Computed values

At the B3LYP-D4/C-PCM with no outer waters level, C3H6NO2⁻ in aqueous solution (singlet; ligand, in any protonation state: L-alaninate) shows a r(N–H) for the most positive H of 1.022 Å and a zero point energy EZP of 247.6 kJ mol⁻¹.
According to B3LYP-D4/C-PCM with no outer waters, aqueous C4H7NO4 (singlet, closed by a hydrogen bond from an acidic OH to another of its oxygens, protonated at amine N and carboxyl O; ligand, in any protonation state: L-aspartate) has a r(N–H) for the most positive H of 1.030 Å and a zero point energy EZP of 326.2 kJ mol⁻¹.
According to B3LYP-D4/C-PCM with no outer waters, C6H7N3O2²⁻(aq) (singlet; ligand, in any protonation state: L-histidinate) has a r(N–H) for the most positive H of 1.023 Å and a zero point energy EZP of 351.7 kJ mol⁻¹.
At the B3LYP-D4/C-PCM with no outer waters level, aqueous C3H5N2⁺ (singlet, protonated at ring N ×2; ligand, in any protonation state: imidazole) shows a r(N–H) for the most positive H of 1.021 Å and a zero point energy EZP of 222.3 kJ mol⁻¹.